Simulation summary

Formula	Case	Functional	Result
gaseous Hf(CH2Ph)Cl3⁺	doublet, rearranged, cation of: (benzyl)trichlorohafnium	ωB97X-D3(BJ)	shortest Hf-Cl distance 2.303 Å
gaseous HfCl3(dmp)	dmp: 3-dimethylaminopropyl	PBE0-D3(BJ)	shortest Hf-Cl distance (centre to ligand) 2.344 Å; longest Hf-Cl distance (centre to ligand) 2.363 Å; Hf-C distance (centre to ligand) 2.215 Å; Hf-N distance (centre to ligand) 2.420 Å; intrinsic atomic orbital charge on the central Hf 1.28 e; Bader charge on the central Hf 2.41 e
gaseous HfCl4(NHMe2)	-	PBE0-D3(BJ)	shortest Hf-Cl distance (centre to ligand) 2.337 Å; longest Hf-Cl distance (centre to ligand) 2.348 Å; Hf-N distance (centre to ligand) 2.419 Å; intrinsic atomic orbital charge on the central Hf 1.23 e; Bader charge on the central Hf 2.47 e
gaseous HfCl4(C2H4)	-	PBE0-D3(BJ)	shortest Hf-Cl distance (centre to ligand) 2.305 Å; longest Hf-Cl distance (centre to ligand) 2.323 Å; Hf-C distance (centre to ligand) 3.095 Å; intrinsic atomic orbital charge on the central Hf 1.22 e; Bader charge on the central Hf 2.43 e
gaseous HfCl3(NEtMe)⁻	doublet, anion of: trichloro(ethylmethylamido)hafnium	ωB97X-D3(BJ)	shortest Hf-Cl distance (center to ligand) 2.438 Å; longest Hf-Cl distance (center to ligand) 2.449 Å; Hf-N distance 2.039 Å; smallest Cl-Hf-Cl angle 97 degrees; largest Cl-Hf-Cl angle 141 degrees; smallest Cl-Hf-N angle 97 degrees
gaseous HfCl4(NCMe)	name: (acetonitrile)tetrachlorohafnium	ωB97X-D3(BJ)	shortest Hf-Cl distance (center to ligand) 2.339 Å; longest Hf-Cl distance (center to ligand) 2.350 Å; Hf-N distance 2.381 Å; smallest Cl-Hf-Cl angle 98 degrees; largest Cl-Hf-Cl angle 118 degrees; smallest Cl-Hf-N angle 82 degrees
gaseous HfCl4(SMe2)⁻	doublet, anion of: tetrachloro(dimethyl sulfide)hafnium	ωB97X-D3(BJ)	shortest Hf-Cl distance (center to ligand) 2.427 Å; longest Hf-Cl distance (center to ligand) 2.468 Å; Hf-S distance 2.697 Å; smallest Cl-Hf-Cl angle 92 degrees; largest Cl-Hf-Cl angle 150 degrees; smallest Cl-Hf-S angle 79 degrees
gaseous HfCl3(NiPr2)⁻	doublet, anion of: trichloro(diisopropylamido)hafnium	ωB97X-D3(BJ)	shortest Hf-Cl distance (center to ligand) 2.438 Å; longest Hf-Cl distance (center to ligand) 2.454 Å; Hf-N distance 2.034 Å; smallest Cl-Hf-Cl angle 96 degrees; largest Cl-Hf-Cl angle 143 degrees; smallest Cl-Hf-N angle 98 degrees
gaseous HfCl4(PMe3)⁻	doublet, anion of: tetrachloro(trimethylphosphine)hafnium	ωB97X-D3(BJ)	shortest Hf-Cl distance (center to ligand) 2.439 Å; longest Hf-Cl distance (center to ligand) 2.479 Å; Hf-P distance 2.661 Å; smallest Cl-Hf-Cl angle 93 degrees; largest Cl-Hf-Cl angle 152 degrees; smallest Cl-Hf-P angle 79 degrees
gaseous HfCl3(NC4H8)	NC4H8: pyrrolidino	PBE0-D3(BJ)	shortest Hf-Cl distance (centre to ligand) 2.324 Å; longest Hf-Cl distance (centre to ligand) 2.335 Å; Hf-N distance (centre to ligand) 1.965 Å; intrinsic atomic orbital charge on the central Hf 1.27 e; Bader charge on the central Hf 2.42 e
gaseous HfCl3(Me-amd)	Me-amd: N,N'-dimethylacetamidinato	PBE0-D3(BJ)	shortest Hf-Cl distance (centre to ligand) 2.340 Å; longest Hf-Cl distance (centre to ligand) 2.366 Å; shortest Hf-N distance (centre to ligand) 2.149 Å; longest Hf-N distance (centre to ligand) 2.191 Å; intrinsic atomic orbital charge on the central Hf 1.32 e; Bader charge on the central Hf 2.51 e
gaseous HfCl4(py)	name: tetrachloro(pyridine)hafnium	ωB97X-D3(BJ)	shortest Hf-Cl distance (center to ligand) 2.344 Å; longest Hf-Cl distance (center to ligand) 2.356 Å; Hf-N distance 2.419 Å; smallest Cl-Hf-Cl angle 96 degrees; largest Cl-Hf-Cl angle 119 degrees; smallest Cl-Hf-N angle 82 degrees
gaseous HfCl3(NMe2)	name: trichloro(dimethylamido)hafnium	ωB97X-D3(BJ)	shortest Hf-Cl distance (center to ligand) 2.337 Å; longest Hf-Cl distance (center to ligand) 2.349 Å; Hf-N distance 1.976 Å; smallest Cl-Hf-Cl angle 110 degrees; largest Cl-Hf-Cl angle 112 degrees; smallest Cl-Hf-N angle 107 degrees
gaseous HfCl3(NC4H8)⁻	doublet, anion of: trichloro(pyrrolidino)hafnium	ωB97X-D3(BJ)	shortest Hf-Cl distance (center to ligand) 2.438 Å; longest Hf-Cl distance (center to ligand) 2.452 Å; Hf-N distance 2.039 Å; smallest Cl-Hf-Cl angle 97 degrees; largest Cl-Hf-Cl angle 140 degrees; smallest Cl-Hf-N angle 96 degrees